First-principles data

Pt2Mo-type VNi2 (space group Immm, #71), (001) face, slab thickness = 15.0 Å
functional: PBEsol
⟨d_NN⟩: 2.473 Å
slab thickness d between the centres of the outermost atoms: 13.65 Å
shortest interatomic distance d_min: 2.467 Å

face-centered cubic Pd, (001) face, slab thickness = 9.7 Å
functional: PBEsol
⟨d_NN⟩: 2.720 Å
slab thickness d between the centres of the outermost atoms: 7.668 Å
shortest interatomic distance d_min: 2.717 Å

AlCl3 (space group C2/m), sheet, 3 layers
functional: PBE+D3(BJ)
⟨d_NN⟩: 2.331 Å
thickness between the outermost atoms: 14.43 Å
mean layer spacing: 5.878 Å

Zr2Co2In (space group P4/mbm, #127), (100) face, slab thickness = 7.1 Å
functional: PBEsol
⟨d_NN⟩: 2.565 Å
slab thickness d between the centres of the outermost atoms: 5.601 Å
shortest interatomic distance d_min: 2.493 Å

GaAlP2 (space group Pmn21, #31), (100) face, slab thickness = 5.8 Å
functional: PBEsol
⟨d_NN⟩: 2.328 Å
slab thickness d between the centres of the outermost atoms: 4.224 Å
shortest interatomic distance d_min: 2.297 Å

CoCu2 (space group I4/mmm), (001) surface, 5.5 Å film
functional: PBEsol
⟨d_NN⟩: 2.459 Å
slab thickness d between the centres of the outermost atoms: 3.561 Å
shortest interatomic distance d_min: 2.459 Å

Ru3Ga4 (space group C2/m, #12), (001) face, slab thickness = 14.3 Å
functional: PBEsol
⟨d_NN⟩: 2.488 Å
slab thickness d between the centres of the outermost atoms: 12.64 Å
shortest interatomic distance d_min: 2.431 Å

Zn4S2SeTe (space group Cm, #8), (010) face, slab thickness = 6.1 Å
functional: PBE
⟨d_NN⟩: 2.365 Å
slab thickness d between the centres of the outermost atoms: 4.711 Å
shortest interatomic distance d_min: 2.279 Å

GeSi2N4 (space group P21/m, #11), (010) face, slab thickness = 4.4 Å
functional: LDA
⟨d_NN⟩: 1.695 Å
slab thickness d between the centres of the outermost atoms: 3.635 Å
shortest interatomic distance d_min: 1.610 Å

TiTa3NbC5 (space group Imm2), (010) surface, 6.7 Å film
functional: PBE
⟨d_NN⟩: 2.156 Å
slab thickness d between the centres of the outermost atoms: 4.652 Å
shortest interatomic distance d_min: 2.077 Å

TiNbRu2 (space group Fm-3m), (110) surface, 6.6 Å film
functional: PBE
⟨d_NN⟩: 2.647 Å
slab thickness d between the centres of the outermost atoms: 4.517 Å
shortest interatomic distance d_min: 2.579 Å

GeMg2Se3 (space group P-3m1), (11-20) surface, 3.9 Å film
functional: PBE
⟨d_NN⟩: 2.537 Å
slab thickness d between the centres of the outermost atoms: 2.372 Å
shortest interatomic distance d_min: 2.514 Å

L10 IrV, (110) face, slab thickness = 9.6 Å
functional: PBEsol
⟨d_NN⟩: 2.590 Å
slab thickness d between the centres of the outermost atoms: 7.574 Å
shortest interatomic distance d_min: 2.554 Å

PtAuIn4 (space group R-3m), (11-20) surface, 9.3 Å film
functional: PBE
⟨d_NN⟩: 2.787 Å
slab thickness d between the centres of the outermost atoms: 7.329 Å
shortest interatomic distance d_min: 2.754 Å

TiVSi4 (space group Amm2, #38), (010) face, slab thickness = 3.4 Å
functional: LDA
⟨d_NN⟩: 2.418 Å
slab thickness d between the centres of the outermost atoms: 2.772 Å
shortest interatomic distance d_min: 2.350 Å

YNbO4 (space group P21, #4), (100) face, slab thickness = 15.3 Å
functional: PBEsol
⟨d_NN⟩: 1.995 Å
slab thickness d between the centres of the outermost atoms: 14.72 Å
shortest interatomic distance d_min: 1.816 Å

Al2O3 (space group Pbcn), (010) surface, 4.8 Å film
functional: PBEsol
⟨d_NN⟩: 1.823 Å
slab thickness d between the centres of the outermost atoms: 4.121 Å
shortest interatomic distance d_min: 1.731 Å

Co2ZrSi2 (space group I4/mmm, #139), (100) face, slab thickness = 7.4 Å
functional: PBEsol
⟨d_NN⟩: 2.327 Å
slab thickness d between the centres of the outermost atoms: 5.862 Å
shortest interatomic distance d_min: 2.194 Å

CuPt-ordered InGaSb2, (11-20) face, slab thickness = 6.8 Å
functional: PBE
⟨d_NN⟩: 2.736 Å
slab thickness d between the centres of the outermost atoms: 5.244 Å
shortest interatomic distance d_min: 2.675 Å

L10 NiZn (space group P4/mmm), (110) surface, 11.5 Å film
functional: PBE
⟨d_NN⟩: 2.493 Å
slab thickness d between the centres of the outermost atoms: 9.795 Å
shortest interatomic distance d_min: 2.441 Å

tetragonal LaC2 (space group I4/mmm, #139), (001) face, slab thickness = 9.8 Å
functional: PBEsol
⟨d_NN⟩: 1.707 Å
slab thickness d between the centres of the outermost atoms: 7.776 Å
shortest interatomic distance d_min: 1.287 Å

BiVC2 (space group P63mc, #186), two-dimensional (2D) nanosheet, 3-layer slab
functional: PBE+D3(BJ)
⟨d_NN⟩: 2.023 Å
thickness between the outermost atoms: 17.16 Å
mean layer spacing: 6.853 Å

W2MoSi6 (space group C222), (001) surface, 19.8 Å film
functional: r2SCAN
⟨d_NN⟩: 2.520 Å
slab thickness d between the centres of the outermost atoms: 17.71 Å
shortest interatomic distance d_min: 2.434 Å

hcp Lu, (10-10) face, slab thickness = 15.2 Å
functional: PBE
⟨d_NN⟩: 3.363 Å
slab thickness d between the centres of the outermost atoms: 12.99 Å
shortest interatomic distance d_min: 3.308 Å

TaAl12, slab model of the (001) surface, thickness ≈ 8 Å, In substituted for the outermost Al
functional: PBE
⟨d_NN⟩: 2.776 Å
thickness between the outermost atoms: 7.645 Å
nearest-neighbour separation between a substitutional atom and the host film: 2.844 Å

fluorite-type PtAl2 (space group Fm-3m), (111) surface, 6.8 Å film
functional: PBEsol
⟨d_NN⟩: 2.494 Å
slab thickness d between the centres of the outermost atoms: 4.578 Å
shortest interatomic distance d_min: 2.487 Å

TiO2 (space group Pnma, #62), (010) face, slab thickness = 3.7 Å
functional: PBEsol
⟨d_NN⟩: 1.808 Å
slab thickness d between the centres of the outermost atoms: 2.433 Å
shortest interatomic distance d_min: 1.803 Å

HfRuTiN3 (space group Imm2), (010) surface, 4.1 Å film
functional: PBEsol
⟨d_NN⟩: 2.028 Å
slab thickness d between the centres of the outermost atoms: 2.316 Å
shortest interatomic distance d_min: 1.986 Å

HgZnSe2 (space group R3m, #160), (11-20) face, slab thickness = 10.4 Å
functional: r2SCAN
⟨d_NN⟩: 2.479 Å
slab thickness d between the centres of the outermost atoms: 9.072 Å
shortest interatomic distance d_min: 2.397 Å

CrF2 (space group P21/c), (001) surface, 9.4 Å film
functional: PBEsol
⟨d_NN⟩: 1.962 Å
slab thickness d between the centres of the outermost atoms: 8.751 Å
shortest interatomic distance d_min: 1.938 Å

CaZn2Sb2 (space group P-3m1, #164), (10-11) face, slab thickness = 10.4 Å
functional: PBE
⟨d_NN⟩: 2.756 Å
slab thickness d between the centres of the outermost atoms: 7.725 Å
shortest interatomic distance d_min: 2.616 Å

norsethite BaMgC2O6 (space group R-3m, #166), (11-20) face, slab thickness = 5.1 Å
functional: PBE
⟨d_NN⟩: 1.501 Å
slab thickness d between the centres of the outermost atoms: 4.522 Å
shortest interatomic distance d_min: 1.260 Å